## MnRh [Pm3̄m, cubic]
r²SCAN results
remark: the magnetic order is undecided
magnetic moment: 0.00 μB per atom

## Rb₂K₄S₃ [Amm2, orthorhombic]
r2SCAN+rVV10 results
magnetic moment: 0.00 μB per atom

## MgAu2Al [Fm-3m]
GGA-PBE results
magnetic moment: 0.00 μB per atom

## Sr₂FeRuO₆ [I4/m, tetragonal]
GGA-PBE results
magnetic moment: 0.00 μB per atom